the Σ33 (714)[11-2] symmetric tilt grain boundary in fcc Cu by r2SCAN => site-to-nucleus distance of the largest interstitial site 2.10 Å
(301)[010] symmetric tilt grain boundary in MoSi₂ with the C11b structure by r2SCAN => site-to-nucleus distance of the largest interstitial site 2.11 Å
symmetric Σ25 (534) [112̄] tilt grain boundary of FCC Rh by r2SCAN => site-to-nucleus distance of the largest interstitial site 2.18 Å
the Σ9 (114)[1-10] symmetric tilt grain boundary in fluorite NiSi2 by r2SCAN (remark: a lower structure may exist; may depend on the cell's size) => site-to-nucleus distance of the largest interstitial site 2.52 Å
Σ75 (7-51)[11-2] symmetric tilt grain boundary in rock-salt TaC by r2SCAN (remark: a lower structure may exist; may depend on the cell's size) => site-to-nucleus distance of the largest interstitial site 2.28 Å
the Σ7 (321)[-111] symmetric tilt grain boundary in fluorite CoSi2 by r2SCAN (remark: may include another fault beside the boundary; a lower structure may exist) => site-to-nucleus distance of the largest interstitial site 2.34 Å
asymmetric 52.2° grain boundary (5 -11 3)/(-5 -9 7) (Σ31) in bcc Mo by r2SCAN => site-to-nucleus distance of the largest interstitial site 2.22 Å
(102)[010] symmetric tilt grain boundary in θ-CuAl2 by r2SCAN => site-to-nucleus distance of the largest interstitial site 1.99 Å